Simulation summary

[LAK on r²SCAN geometries] a-InGaZnO4 (cooling rate 3 K/ps), O atom (bonded to 1 In, 1 Ga and 2 Zn; 2.49 Å from the defect) at an O vacancy holding two H (charge +2; as one H on metal and a hydroxyl; the missing O was bonded to 3 Ga; nearest metals Ga at 1.6 Å, Ga at 2.1 Å, Ga at 2.7 Å, Ga at 2.9 Å and In at 3.4 Å) (remark: such values missed their lab check; a learned potential made the glass; includes a lasting rearrangement of the glass): ¹⁷O quadrupolar coupling constant C_Q = -3.54 MHz
[r²SCAN on HSE06 geometries] α-quartz SiO2 in P3221, No. 154, carbon–phosphorus complex (C(O)–P(Si)), charge 0, spin 1/2, about C1 symmetry, nucleus: O with 2 Si at 1.61 to 1.63 Å, 2.81 Å from the atom with the most spin (remark: in a test radical the isotropic part was over 25% off the all-electron value): ¹⁷O isotropic hyperfine coupling constant = -5.36 MHz, A_dip(¹⁷O) (A∥ = A_iso + 2A_dip) = -4.84 MHz